Computed values

Task: estimate the DFT-PBEsol result for a (11-20) slab of WTiSiC3 (P3m1) (t_film = 9.5 Å).
Answer: density of states within about 0.2 eV of the Fermi level 0.360 states/eV per atom

Q: What does DFT-PBEsol give for a (11-20) slab of Zn3S2Se (P3m1) (t_film = 7.7 Å)?
A: The surface energy is 0.5 J/m2.

Task: estimate the hybrid DFT (HSE06) result for a (100) slab of LaCoN3 (P-1) (t_film = 12.1 Å).
Answer: ionization energy 3.5 eV

Q: What does AM05 give for Ta5S8 (C2/m) (remark: doubtful: it includes the strain energy of another functional's geometry)?
A: The formation energy is -1.0 eV/atom.

Task: estimate the DFT (LDA) result for LaCuCoP2 (I-4m2).
Answer: computed band gap 0.0 eV

Task: estimate the r2SCAN+D3(BJ) result for a two-dimensional structure of 1T-TiS2 (P-3m1) (N = 2 layers).
Answer: mean distance to the nearest neighbour 2.417 Å, height between the outermost atoms 8.548 Å and mean spacing of the layers 5.731 Å

Task: estimate the rev-vdW-DF2 result for a (001) slab of AuCu (I41/amd) (t_film = 12.0 Å).
Answer: work function 5.2 eV

Task: estimate the MACE-MPA-0 (machine-learned potential) result for TaCo5Al4 (P4/mmm).
Answer: elastic constant C44 106.7 GPa, Poisson's ratio (Hill average) 0.284, longitudinal speed of sound in a polycrystal 6.366 km/s, transverse speed of sound in a polycrystal 3.496 km/s and elastic Debye temperature 504.8 K